Task: estimate the ωB97M-V//r²SCAN+rVV10 result for the reaction O-H* + MoO2Br2 → O-MoO2Br* + HBr on amorphous Al2O3 with 7.2 OH/nm² (1.11 nm² cell) (remark: not checked against measurements; one patch of a glass that a learned potential made; other bonds change too; the slab has a lower form).
Answer: ΔE_rxn (separated reactants → adsorbed products) -1.48 eV, ΔE, separated reactants → separated products -1.01 eV and energy of desorption of the volatile product 0.48 eV

Q: What does scalar-relativistic r²SCAN give for the germanium–barium neutral-atom pair in isolation (lowest electronic state found, the interaction energy over the bare nuclei's repulsion) (remark: not checked against measurements)?
A: The V(r)/[Z₁Z₂e²/(4πε₀r)] at a separation of 1.3 Å is 0.00313, the V(r)/[Z₁Z₂e²/(4πε₀r)] at a separation of 1.4 Å is 0.00228, the V(r)/[Z₁Z₂e²/(4πε₀r)] at a separation of 1.5 Å is 0.00163, the V(r)/[Z₁Z₂e²/(4πε₀r)] at a separation of 1.6 Å is 0.00115, the V(r)/[Z₁Z₂e²/(4πε₀r)] at a separation of 1.8 Å is 0.000518 and the V(r)/[Z₁Z₂e²/(4πε₀r)] at a separation of 2 Å is 0.000176.

Task: estimate the HSE06 result for tellurium-doped Hf0.5Zr0.5O2 in the polar Pca2_1 phase, Te on 12.5% of cation sites (stress-free, one quasi-random Hf14Zr14Te4O64 cell) (remark: not checked against measurements).
Answer: calculated E_gap (counting any defect levels) 4.28 eV

Q: What does r²SCAN-D4//ωB97X-D3(BJ) give for the gas-phase dissociative ionization e⁻ + AuMe(N2) → AuMe + N2⁺ + 2 e⁻ (remark: not checked against measurements)?
A: The E_th (thermochemical, 0 K) is 16.30 eV.

Q: What does B2GP-PLYP-D3(BJ)//ωB97X-D3(BJ) give for the H-loss channel forming C2HF3⁻ in DEA to gaseous CH2FCF2 (parent molecule: 1,1,2-trifluoroethyl radical) (remark: not checked against measurements)?
A: The E_th (thermochemical, 0 K) is 2.46 eV.

Q: What does r2SCAN give for an O atom (bonded to 1 In and 2 Ga; to 2 In and 2 Ga without the defect; 2.63 Å from the defect) at an O vacancy (charge +2; the missing O was bonded to 3 In; nearest metals In at 2.3 Å, In at 2.6 Å, In at 2.7 Å, Ga at 2.8 Å and Ga at 3.1 Å) in InGaZnO4 (amorphous, quench rate = 3 K/ps) (remark: not checked against measurements; a learned potential made the glass; without the cell's charged background, about 0.2 eV higher per unit of positive charge; with the core hole its sign may differ)?
A: The initial-state ΔBE(O 1s) vs. the O mean in the defect-free film is 0.21 eV and the initial-state oxygen 1s core-electron binding energy minus that of the same atom without the defect is -0.01 eV.

Q: What does r²SCAN+rVV10 give for Sn(NMe2)4 adsorbed on amorphous HfO2 with 6.7 OH per nm² (coverage 0.84 per nm², reacted: SnC8H25N4 (with H from the surface, on Hf and O)) (remark: not checked against measurements; one small patch, and a learned potential made the glass; other products may be lower)?
A: The reactive adsorption energy from the gas (negative if exothermic) is -2.62 eV.

Task: estimate the r2SCAN result for polar o-HfO2 co-doped on the cation sublattice with Sc (6.25%) and Nb (6.25%) (stress-free, one quasi-random Hf28Sc2Nb2O64 cell) (remark: not checked against measurements).
Answer: Hill average of the bulk modulus, K_H 213 GPa and isotropic aggregate shear modulus, (G_V + G_R)/2 115 GPa

Q: What does optB88-vdW//rev-vdW-DF2 give for Ru(10-15) with adsorbed CCC(CH2)CO (remark: the same calculation in rev-vdW-DF2 missed its lab check)?
A: The reaction energy to form it from the gases CH4, H2O and H2 is 5.04 eV.

Task: estimate the LAK on r²SCAN geometries result for an O atom (bonded to 1 In, 1 Ga and 1 Zn; 3.07 Å from the defect) at an O vacancy holding one H (charge +1; as H on metal; the missing O was bonded to 1 In, 1 Ga and 1 Zn; nearest metals Zn at 1.7 Å, Ga at 2.0 Å, In at 2.6 Å, Ga at 3.1 Å and Ga at 3.2 Å) in amorphous mixed oxide of indium, gallium and zinc in the atomic proportions 1:3:2 (remark: such values missed their lab check; a learned potential made the glass).
Answer: ¹⁷O QCC (C_Q) 4.64 MHz

Task: estimate the HSE06 at r²SCAN's lattice result for Sn on Si's site next to interstitial C in diamond cubic Si (Fd-3m) (charge 0, Cs symmetry, local vibrational mode: the highest of 3).
Answer: ω_harm (64-site cell, 1 k-point) 1063 cm⁻¹

Task: estimate the RPBE on r²SCAN geometries result for Ru on Ti's site in amorphous TiN (mean over sites) (remark: not checked against measurements; a learned potential made the glass; only 2 sites gave a value; sites were chosen for an easy hop of the host's atom).
Answer: binding energy of the solute–V_Ti pair at neighbouring sites (positive = bound) -0.05 eV

Q: What does r2SCAN give for substitutional N on the O site in amorphous In-Zn-O (In:Zn = 5:1) (at an O site originally bonded to In at 2.08 Å, In at 2.13 Å, In at 2.17 Å, In at 2.27 Å, Fermi level at the conduction band minimum, against ½N2 and ½O2) (remark: a learned potential made the glass; not checked against measurements, and a related check on crystals missed; a single hole may be bound too weakly; one site in one model)?
A: The defect formation energy E^f[X^q] for q = 0 is 4.99 eV.

Q: What does optB88-vdW//rev-vdW-DF2 give for Al(acac) adsorbed on Al/Ni-terminated NiAl(110) (acac: acetylacetonate) (remark: the same calculation in rev-vdW-DF2 missed its lab check)?
A: The E_form using solid Al and CH4, H2O and H2 gases as references is 2.39 eV.

Q: What does r²SCAN-D4//ωB97X-D3(BJ) give for gaseous CHFBrI (name: bromofluoroiodomethane) (remark: this method's mean absolute error is over its lab check's limit)?
A: The IP_vert is 9.60 eV.

Task: estimate the TASK on r²SCAN geometries result for GaAs (F-43m) with a substitutional cadmium concentration of 1.4×10²¹ cm⁻³ (6.25% of the gallium sublattice) (periodic array of neutral dopants, at the undoped r2SCAN lattice, no spin-orbit coupling) (remark: the same calculation in HSE06 missed its lab check).
Answer: shift of the absorption onset to higher energy on adding as many holes to the rigid bands of the undoped host 0.637 eV, plasma effective mass of holes (undoped host, rigid bands, same carrier density) 0.425 mₑ and unscreened plasma frequency ħω_p (rigid-band model of the undoped host, same hole density) 2.11 eV

Task: estimate the r²SCAN-D4//ωB97X-D3(BJ) result for gaseous MoH2Cl2 (name: dichlorodihydridomolybdenum) (remark: not checked against measurements).
Answer: IP_vert 8.89 eV, EA_v 1.69 eV, electron affinity E(optimized neutral) − E(optimized anion) 2.28 eV and anion VDE 2.73 eV

Q: What does r2SCAN give for an O atom (bonded to 3 In; 2.81 Å from the defect) at an O vacancy holding one H (charge +1; as H on metal; the missing O was bonded to 3 In and 1 Ga; nearest metals Ga at 1.9 Å, In at 2.2 Å, In at 2.4 Å, In at 2.5 Å and Ga at 3.4 Å) in amorphous mixed oxide of indium, gallium and zinc in the atomic proportions 2:1:2 (remark: such values missed their lab check; a learned potential made the glass)?
A: The ¹⁷O QCC (C_Q) is -4.18 MHz and the EFG asymmetry parameter η is 0.73.

Task: estimate the PBE0-D3(BJ)/SMD//B3LYP-D4 with no outer waters and a literature proton hydration energy result for the aqueous half-reaction [Co(HO2)(H2O2)(O2)(H2O)3] + e⁻ ⇌ [Co(HO2)3(H2O)3]⁻ (ligand, in any protonation state: peroxide) (remark: the same calculation in ωB97M-V/SMD missed its lab check; the method's mean absolute error on like measurements is 0.38 V; a ligand is largely a radical, so the oxidation state is only formal).
Answer: standard half-cell reduction potential versus SHE 0.01 V

Task: estimate the r²SCAN+rVV10 result for a freestanding ZrO2 membrane with (100) faces and 6 cation layers, derived from the polar oIII polymorph (Pca2_1) (polar axis c, at +3% biaxial strain, bare) (remark: not checked against measurements).
Answer: in-plane stress along the 5.21 Å cell edge in the bulk crystal at the same strain (tensile positive) 12.61 GPa, normal stress in the film plane at 90° to the 5.21 Å cell edge for bulk material under identical strain (compression negative) 12.97 GPa and in-plane shear stress along the 5.21 Å cell axis (absolute value, bulk reference at the same strain) 0.01 GPa

Task: estimate the HISS result for H interstitial near the amorphous HfO2/amorphous SiO2 interface (4.0 Å into the amorphous SiO2 from interface 2, bonded to 1 O at charge +1, bonded to 1 Si at charge -1, Fermi level at the VBM of amorphous HfO2, against H2 molecules) (remark: one site in one model; not checked against measurements).
Answer: E^f (q = 0) 2.26 eV

Task: estimate the r²SCAN+rVV10 result for the reaction Cl* + H* → HCl(g) (recombinative desorption) at the two atoms of one dimer (Si-Cl and Si-H) on Si-terminated Ge(001)-(2×1), clean apart from the reaction site, with Si as the top atomic layer (2.56 nm² cell) (remark: this method missed its lab check on barriers; no saddle was found).
Answer: activation energy 2.95 eV

Task: estimate the r²SCAN+rVV10 result for cerium-doped Hf0.5Zr0.5O2 in the polar Pca2_1 phase, Ce on 18.8% of cation sites (stress-free, one quasi-random Hf13Zr13Ce6O64 cell) (remark: not checked against measurements).
Answer: Hill average of the bulk modulus, K_H 215 GPa and isotropic aggregate shear modulus, (G_V + G_R)/2 98 GPa

Task: estimate the PBEsol + defect scattering theory result for a tin dopant on a titanium site in titanium silicide (TiSi2) (Fddd, no. 70) (with a the shortest axis and c the longest) (remark: not checked against measurements).
Answer: direction-averaged residual resistivity per atomic percent in the dilute limit 37.0 μΩ cm per at.%